Calculated properties

gaseous MnH2, name: manganese dihydride / ωB97M-V//ωB97X-D3(BJ) / adiabatic electron affinity 0.54 eV
gaseous NiO2, name: nickel dioxide / PBE0-D3(BJ)//ωB97X-D3(BJ) (remark: a ground state's spin is unsure) / adiabatic electron affinity 3.20 eV